When the ligand transfer F* + Si(CH3)4 → CH3* + SiF(CH3)3, which hands CH3 to a top Y atom (originally bonded to 3 O and 3 F) on surface-fluorinated bixbyite Y2O3(111) (F coverage: 3.1 atoms/nm²) (A = 1.94 nm² per surface cell) is calculated with rev-vdW-DF2//r²SCAN+rVV10 (remark: not checked against measurements; the reagent may bind far more strongly at the surface's O), the pre-reaction adsorption energy, negative for a bound state is -0.38 eV. We ran HSE06 on HfO2:Y (Pca2₁, Y on 6.25% of cation sites, 1.56% of O sites vacant for charge balance), dopants filling adjacent (010) cation planes in turn (0 GPa, relaxed Hf30Y2O63 supercell, single domain, 1-axis on the long axis, 3-axis on the polarization vector as defined from cubic fluorite) (remark: not checked against measurements) and found that its piezoelectric tensor component e33 is -1.40 C/m², its piezoelectric tensor component e31 is -1.84 C/m², its piezoelectric tensor component e32 is -1.48 C/m², its piezoelectric tensor component e15 is -0.31 C/m² and its piezoelectric tensor component e24 is 0.49 C/m². When B on Si's site next to O on C's site in 4H-SiC (P63mc) (4H polytype, charge 0, Cs symmetry) is calculated with PBEsol at r²SCAN's lattice, the average distance between the defect B atom and 3 neighboring C atoms is 1.639 Å and the average distance between the defect O atom and 3 neighboring Si atoms is 1.852 Å. We ran HISS on Al on Hf's site in HfO2 (Pca21) (net spin 1 μB at charge 0 and 0 μB at charge -1) (remark: the same atoms are lower as another defect; such barriers missed their lab check, and real ones can be far lower) and found that its Marcus activation energy for electron capture by the defect in charge state 0 is 2.25 eV, its classical activation energy for hole capture at charge -1, from the CC diagram is 0.00 eV and its Marcus activation energy for hole capture by the defect in charge state -1 is 0.00 eV. When an ordered monolayer of the carboxylic acid C12H25NO2 (R-COOH → RCOO* + ½ H2, R = 11-aminoundecyl) on bare Co(0001) surface (3.81 molecules per square nanometre, with 1 in the computational cell) is calculated with optB88-vdW on rev-vdW-DF2 geometries (remark: not checked against measurements; uncertain by about 0.2 μB), the change in slab spin moment due to the molecular overlayer (ferromagnetic state) is -0.1 μB per molecule. We ran G0W0@ωB97X-D3(BJ)//ωB97X-D3(BJ) on gaseous ScEtCl2 (name: dichloro(ethyl)scandium) (remark: not checked against measurements) and found that its negative of the energy of occupied level 7 relative to vacuum, counted from the highest, degenerate levels grouped is 14.1 eV, its negative of the energy of occupied level 8 relative to vacuum, counted from the highest, degenerate levels grouped is 15.8 eV, its negative of the energy of occupied level 9 relative to vacuum, counted from the highest, degenerate levels grouped is 16.3 eV, its negative of the energy of occupied level 10 relative to vacuum, counted from the highest, degenerate levels grouped is 20.7 eV, its negative of the energy of occupied level 11 relative to vacuum, counted from the highest, degenerate levels grouped is 23.8 eV and its negative of the energy of occupied level 12 relative to vacuum, counted from the highest, degenerate levels grouped is 24.4 eV. When the (C_N + B_Si) complex in disilicon dinitride oxide (No. 36) (charge -1, spin 1/2, about C1 symmetry, nucleus: N with 3 Si at 1.72 to 1.73 Å, 2.83 Å from the atom with the most spin) is calculated with HSE06, the isotropic ¹⁴N hfcc is 7.80 MHz, the nitrogen-14 anisotropic hyperfine parameter (A∥ − a)/2 is 1.42 MHz, the quadrupolar coupling constant CQ for nitrogen-14 is -2.07 MHz, the quadrupolar asymmetry parameter ηQ is 0.07, the Voronoi spin population of the atom is 0.027 electrons and the s-projected spin magnetization within the atom's PAW sphere is 0.003 electrons. We ran r2SCAN on the (C_i + Sn_C) complex in cubic diamond (carbon) (charge -1, Cs symmetry, atom: the defect's C, with 3 C as neighbours) (remark: the defect has a further local mode, which wasn't calculated) and found that its on-site IFC along the stiffest principal axis (rest of the lattice fixed) is 97.2 eV/Å², its on-site IFC (intermediate axis, other atoms fixed) is 76.4 eV/Å² and its minimum principal value of the onsite force-constant tensor Φii (all other atoms clamped) is 14.6 eV/Å². When an As vacancy near the interface of Al2O3 on As-terminated GaAs(001) (3.6 Å into the GaAs from interface 1, the upper As-terminated (001) face of GaAs against Al2O3, at a site bonded to 4 Ga) is calculated with HSE06 (remark: one site in one model; one charge is only metastable; includes a wider rearrangement of the stack; the defect moves or rebonds away from this site; this method missed its lab check; includes rebonding), the vertical transition level relative to the valence band maximum of GaAs, q = +2 → +1 is 0.56 eV, the energy gained by relaxing the defect in charge state +1 from the geometry of charge state +2 is 1.08 eV and the mass-weighted atomic displacement on charge capture or emission, ΔQ (+2/+1) is 16.1 amu^½ Å. When a Cl atom (in Cl5W; bonded to W, and to Al of the surface; Cl-W 2.53 Å, Cl-surface Al 2.29 Å) of reacted WCl6 (split into Cl5OW (with O from the slab, on Al) and Cl (on Al)) on bare α-Al2O3(0001) (coverage 0.73 per nm²) is calculated with PBEsol ΔSCF on r²SCAN+rVV10 geometries (remark: its lab check passed, but had no case like this; other products may be lower), the Cl 2p3/2 BE (vs. E_vac of the adsorbate-free surface, one-point calibration to experiment) is 204.78 eV. We ran HISS on the fluorine-on-oxygen substitutional defect in InGaZnO4 (amorphous) (O site, pre-defect nearest-neighbor distances 1.92 Å (Zn), 1.95 Å (Zn), 2.09 Å (In), 2.22 Å (Zn)) (remark: a learned potential made the glass; not checked against measurements; one site in one model) and found that its Fermi level, counted upwards from the conduction band minimum, at which the ion takes two electrons and parts into a neutral O vacancy and a distant ion (charge +1) is 0.14 eV. When the reaction of gaseous SiH2Cl2 with SiH4 to give two molecules of SiH3Cl is calculated with r²SCAN-D4//ωB97X-D3(BJ) (remark: not checked against measurements), the reaction enthalpy ΔHr (298 K) is 8.8 kJ mol⁻¹. We ran r²SCAN+rVV10//rev-vdW-DF2 on SiH3SiH2 on Co/Si-terminated CoSi(100) with preadsorbed Cp (1.9 nm⁻²) (lateral cell area: 1.56 nm²) (remark: the same calculation in rev-vdW-DF2 missed its lab check on clean surfaces; the slab's lower magnetic state isn't used) and found that its formation energy (reference species: SiH4(g), H2(g)) is -2.80 eV. We ran rev-vdW-DF2//r²SCAN+rVV10 on the reaction Sn(CO)* + 4 F* → Sn vacancy + SnF4(CO)(g) at a top Sn atom (originally bonded to 6 F) on SnF4(001) surface (A = 1.65 nm² per surface cell) (remark: not checked against measurements; a state may be metastable) and found that its energy required for desorption of the etch product is 3.02 eV. We ran HSE06 on r²SCAN+rVV10 geometries on rock salt GaN with Be on 16.7% of the cation sites and Si on 16.7% of the cation sites (stress-free, one quasi-random Ga32Be8Si8N48 cell) (remark: not checked against measurements) and found that its VBM relative to wurtzite, aligned at the anions is -0.22 eV and its ΔCBM vs. wurtzite, anion alignment is -1.01 eV. When the SiCl(CH2)(CH3)2 + OH abstraction channel of the gas-phase O + SiCl(CH3)3 reaction is calculated with transition-state theory with Eckart tunneling on PW6B95-D3(BJ)//ωB97X-D3(BJ), the log10 of the high-pressure-limit rate constant (cm³ molecule⁻¹ s⁻¹) at 100 °C is -13.1, the log10 of the high-pressure-limit rate constant (cm³ molecule⁻¹ s⁻¹) at 200 °C is -12.9, the log10 of the high-pressure-limit rate constant (cm³ molecule⁻¹ s⁻¹) at 300 °C is -12.7 and the log10 of the high-pressure-limit rate constant (cm³ molecule⁻¹ s⁻¹) at 400 °C is -12.5. When interstitial H (charge 0; as H on metal; nearest metals Zn at 1.7 Å, Zn at 1.8 Å, Zn at 2.9 Å, Zn at 3.2 Å and Zn at 3.2 Å) in a-In-Zn-O (cation ratio In:Zn = 1:5) is calculated with HSE06 (remark: not checked against measurements; a learned potential made the glass), the E(q) − ½[E(q−1) + E(q+1)], positive when this form is never stable, hydride only at -1 is 2.04 eV. When the (Y_Zr + F_O) complex in monoclinic zirconia (charge +1, spin 1/2, on the O site with 3 Zr at a mean 2.09 Å, about C1 symmetry, nucleus: Zr with 7 O at 2.07 to 2.19 Å, 2.16 Å from the atom with the most spin) is calculated with HSE06 (remark: the isotropic part is numerically unsure by about 3 MHz; the isotropic part lacks core polarization), the ⁹¹Zr hyperfine interaction tensor eigenvalue closest to zero is 9.63 MHz, the ⁹¹Zr hyperfine interaction tensor eigenvalue of second-largest magnitude is 11.4 MHz and the ⁹¹Zr hyperfine interaction tensor eigenvalue of greatest magnitude is 12.2 MHz. When the R3m phase of InGaZnO4 with silicon impurities occupying 4% of the gallium lattice sites (4.9×10²⁰ per cm³) (Ga/Zn layer-ordered crystal, periodic neutral dopants, pristine r2SCAN cell, no SOC) is calculated with LAK on r²SCAN geometries (remark: the same calculation in HSE06 missed its lab check), the optical effective mass along the c axis (undoped host, rigid bands, same electron concentration) is 0.361 m₀ and the m*_opt ⊥ c (undoped host, rigid bands, same n) is 0.358 m₀. We ran r2SCAN on an In atom (bonded to 6 O; 3.53 Å from the defect) at an O vacancy (charge 0; the missing O was bonded to 3 Ga; nearest metals Ga at 1.4 Å, Ga at 1.8 Å, Ga at 2.2 Å, Ga at 3.4 Å and Ga at 3.4 Å) in a-In-Ga-O (cation ratio In:Ga = 1:5) (remark: not checked against measurements; a learned potential made the glass; with the core hole its sign may differ) and found that its In 1s binding energy shift without final-state effects, relative to the In average in the defect-free film is -0.44 eV and its change in the atom's initial-state In 1s binding energy on introducing the defect is -0.04 eV. When the band of the C-H stretch of CH3 bonded to Al and Mo (the lower in wavenumber of 2 such; one mode per cell) at the reacting site after the step AlMe3 → AlMe2* + Me* on clean Mo(110) surface (A_cell = 1.1 nm²) is calculated with r²SCAN+rVV10 (remark: not checked against measurements; the product may have lower forms), the surface-normal component of the infrared intensity per cell is 1.7 km/mol. When a near-interface V_Al in a pseudomorphic Al0.5Ga0.5N/GaN(0001) heterostructure (1.6 Å into Al0.5Ga0.5N from interface 1, Ga-face (0001) GaN against Al0.5Ga0.5N, site bonded to 4 N) is calculated with r2SCAN (remark: one site in one model; one charge is only metastable; the defect moves or rebonds away from this site; a broken-symmetry spin state; the same calculation in HSE06 missed its lab check), the (+2/+1) charge transition level above the VBM of GaN is -0.08 eV. We ran r2SCAN on Si substituting for Hf in a TaC(001)/monoclinic HfO2(001)/TaC(001) stack (3.2 Å from the electrode's outer plane at interface 1, in the monoclinic HfO2, at a site bonded to 1 C + 5 O, 7.5×10¹³ per cm²) (remark: one site in one model; the defect moves or rebonds away from this site; includes another atom's leaving its site; includes a wider rearrangement of the stack; not checked against measurements) and found that its formation energy with electrons exchanged at the electrode Fermi level and atoms exchanged with silicon and hcp hafnium is 2.07 eV. We ran HSE06 on r²SCAN+rVV10 geometries on Ga,P co-doped antipolar orthorhombic Pbca Hf0.5Zr0.5O2 with 9.38% Ga and 9.38% P on the cation sites (0 GPa, Hf13Zr13Ga3P3O64 quasirandom supercell, single configuration) (remark: not checked against measurements) and found that its calculated electronic band gap (counting any defect levels) is 4.99 eV. We ran harmonic transition-state theory on optB88-vdW//rev-vdW-DF2 on CHCHCHC* → CCHCHC* + H* on Rh(100) (remark: the same calculation in rev-vdW-DF2 missed its lab check on barriers) and found that its log10 k_fwd (s⁻¹) at 200 °C is 10.3, its log10 k_fwd (s⁻¹) at 300 °C is 10.8, its log10 k_fwd (s⁻¹) at 400 °C is 11.3 and its log10 of the reverse reaction rate per site in s⁻¹ at unit coverages and 300 °C is 6.7. We ran HSE06 on an Al dangling bond (backed by three N) with Ge in place of the Al near the interface of Si3N4 on the polar faces of Al0.25Ga0.75N (0.7 Å into the Al0.25Ga0.75N from interface 1, the metal face, (0001), of Al0.25Ga0.75N against Si3N4) (remark: one site in one model; one charge is only metastable; this method missed its lab check) and found that its (0/-1) charge transition level above the VBM of Al0.25Ga0.75N is 4.37 eV and its (-1/-2) charge transition level above the VBM of Al0.25Ga0.75N is 4.55 eV. When the band of the antisymmetric Sn-H stretch of SnH2 bonded to Ge (one mode per cell) at the reacting site after the step SnH4(g) → SnH3* + H* (at neighbouring atoms of two dimers in one row (bare Si and bare Ge)) on silicon (001) (clean, 2x1 reconstruction) (A_cell = 2.4 nm²) is calculated with rev-vdW-DF2 (remark: not checked against measurements; the product may have lower forms), the surface-normal component of the infrared intensity per cell is 3.0 km/mol. We ran PBEsol on r²SCAN+rVV10 geometries on an unsupported 6-cation-layer Hf0.5Zr0.5O2 (001) slab cleaved from the monoclinic P21/c phase (Hf and Zr in alternate planes, 2×1 cell, bare, doped with 1 La for Hf and 1 F for O per 53 Å² cell, dopants in the outermost cation layer at the face with the lower vacuum level before doping) (remark: not checked against measurements) and found that its solution energy of lanthanum for host + hexagonal La2O3 + HF → La-doped host + monoclinic HfO2 + H2O is -2.615 eV per La and its change in vacuum level difference upon doping (initially higher-E_vac face minus initially lower-E_vac face) is 0.89 eV. When the reaction Ta(Cp)* + H* → Ta* + CpH* on N-terminated ε-TaN(10-11) is calculated with harmonic transition-state theory on optB88-vdW//rev-vdW-DF2 (remark: the same calculation in rev-vdW-DF2 missed its lab check on barriers; only an estimate, as no saddle converged), the common logarithm of the rate constant of the forward reaction in s⁻¹ per site, at 200 °C and unit coverages is -30.3, the common logarithm of the rate constant of the forward reaction in s⁻¹ per site, at 300 °C and unit coverages is -22.5, the common logarithm of the rate constant of the forward reaction in s⁻¹ per site, at 400 °C and unit coverages is -17.1 and the log10 of the reverse reaction rate per site in s⁻¹ at unit coverages and 300 °C is -3.9. We ran optB88-vdW//rev-vdW-DF2 on the reaction Cu(P(CH3)3)(acac)* → Cu(acac)* + P(CH3)3* on Al-terminated θ-CuAl2(001) precovered with 5.5 C2H5 per nm² (1.83 nm² cell, acac: acetylacetonate) (remark: the same calculation in rev-vdW-DF2 missed its lab check on clean surfaces' barriers; the surface itself rearranges; the layer rearranges into a higher form than its reference, and a lower one may exist; a lower path, on which other bonds change too, may exist; any barrier to entering the layer is left out) and found that its apparent activation barrier, referenced to the gas-phase reactant is -0.43 eV. When substitutional titanium on the silicon site in the vicinity of the polar-face 4H-SiC/SiO2 interface (in 4H-SiC, 1.3 Å from C-face SiO2/4H-SiC(000-1) interface 2, site coordinated by 4 C) is calculated with TASK (remark: one site in one model), the spacing of the (q/q−1) and (q+1/q) charge transition levels, U_eff = ε(q/q−1) − ε(q+1/q), at q = 0 is 3.11 eV. When randomly placed W atoms on Ti sites in TiN (Fm-3m) (2.9 per 100 lattice sites, or 6% of the Ti sites) is calculated with PBEsol, the closest W···W contact is 2.73 Å, the minimum W–Ti nearest-neighbor distance is 2.87 Å, the minimum W–N nearest-neighbor distance is 2.10 Å, the closest Ti···Ti contact is 2.91 Å, the minimum Ti–N nearest-neighbor distance is 2.05 Å and the closest N···N contact is 2.87 Å.